{"formula": "Y2BiC2", "sg": "I4/mmm", "xc": "DFT (PBEsol)", "calculated E_g [eV]": 0.00}
{"formula": "Y4AuAsSe2", "sg": "Cmmm", "xc": "DFT (PBEsol)", "calculated E_g [eV]": 0.00}
{"formula": "cadmium silicon diphosphide chalcopyrite", "case": "ε = -2.4% along [110], all other strain components zero", "xc": "evGW0@PBEsol", "calculated E_g [eV]": 1.88, "measured": "unstrained CdSiP2 (chalcopyrite, I-42d): band gap = 2.3 eV"}
{"formula": "GeHfO3", "sg": "P4mm", "xc": "HSE06 hybrid DFT", "calculated E_g [eV]": 2.36}
{"formula": "Hf2Mn", "sg": "C2/m", "xc": "r2SCAN meta-GGA", "calculated E_g [eV]": 0.00}
{"formula": "Pd2Ge", "sg": "I4/mmm", "xc": "r²SCAN-L", "calculated E_g [eV]": 0.00}
{"formula": "CdHgZn4S6", "sg": "P3m1", "xc": "HLE16", "calculated E_g [eV]": 2.00}
{"formula": "Sr2Ga2Se5", "sg": "Ima2", "xc": "GW (G₀W₀@r²SCAN)", "calculated E_g [eV]": 1.08}
{"formula": "Cu2HgSiS2TeSe", "sg": "P1", "case": "-1.5% equibiaxial strain in (001)", "xc": "optB88-vdW", "calculated E_g [eV]": 0.47}
{"formula": "HfSn2S6", "sg": "P-31m", "xc": "DFT-LDA", "calculated E_g [eV]": 0.44}
{"formula": "Sn4H8N2S2", "sg": "C2/c", "xc": "HSE06 hybrid DFT", "calculated E_g [eV]": 2.53}
{"formula": "CuSbF6 (cuprous hexafluoroantimonate)", "sg": "P-3m1", "xc": "PBEsol+DMFT", "calculated E_g [eV]": 2.15}
{"formula": "AsSe (arsenic monoselenide)", "sg": "P21/c", "case": "at a pressure of 2 GPa", "xc": "r²SCAN+D3(BJ)", "calculated E_g [eV]": 1.03, "measured": "AsSe (amorphous) at ambient pressure: optical gap = 1.55 eV (298 K, glass; edge at 15% transmission, 0.178 cm thick (absorption about 8 cm-1), optical transmission)"}
{"formula": "Tl2Cu2ZrSe4", "sg": "C2/m", "case": "(001) plane strained biaxially by +1%, remaining dimensions unchanged", "xc": "HSE06 hybrid DFT", "calculated E_g [eV]": 1.01}
{"formula": "Sr2YFe3O9", "sg": "P-3m1", "xc": "HSE12s", "calculated E_g [eV]": 0.00}
{"formula": "FeNi2B", "sg": "Pnma", "case": "+1.5% equibiaxial strain in (001)", "xc": "DFT-LDA", "calculated E_g [eV]": 0.00}
{"formula": "TiNbAs", "sg": "P4/nmm", "case": "same cell size and shape as TiNbSb", "xc": "HISS", "calculated E_g [eV]": 0.00}
{"formula": "stannite-type Cu2CdGeTe4", "case": "(001) plane strained biaxially by +2.4%, remaining dimensions unchanged", "xc": "B3LYP", "calculated E_g [eV]": 0.78}
{"formula": "Ti5Al2C2N", "sg": "R-3m", "xc": "r2SCAN meta-GGA", "calculated E_g [eV]": 0.00}
{"formula": "Pt5Au", "sg": "Cmmm", "case": "same cell size and shape as Pt5Ni", "xc": "LAK", "calculated E_g [eV]": 0.00}
{"formula": "zircon-type yttrium vanadate", "case": "+1% equibiaxial strain in (100)", "xc": "HSE06 hybrid DFT", "calculated E_g [eV]": 4.52, "measured": "unstrained YVO4 (I41/amd): band gap = 3.7 eV (host lattice of activated phosphor)"}
{"formula": "Cr3Cu", "sg": "Cmmm", "xc": "HSE06 hybrid DFT", "calculated E_g [eV]": 0.00}
{"formula": "Mg5PdIn2", "sg": "I4/mmm", "xc": "HSE06 hybrid DFT", "calculated E_g [eV]": 0.00}
{"formula": "Mg3STe2", "sg": "Imm2", "xc": "GW (G₀W₀@r²SCAN)", "calculated E_g [eV]": 3.61}